Calculated properties

Q: What does r²SCAN+rVV10 give for an O atom (in C3H7AlO; bonded to C and Al; accepting an H bond from O) of the adsorbed product of the step O-AlMe(OiPr)* + H → O-Al(OiPr)* + CH4 (earlier: AlMe2(OiPr) monomer binds at O-H and loses Me as CH4) on (101) surface of α-cristobalite SiO2 with a single-silanol density of 4.9 nm⁻² (adsorption density 0.61 nm⁻²) (remark: the product may have lower forms)?
A: The O-C bond distance is 1.44 Å, the O-Al bond distance is 1.74 Å, the H-bond distance as acceptor, measured to the H on the donor O is 1.62 Å and the Δz above the uppermost heavy atom of the adsorbate-free surface is 1.2 Å.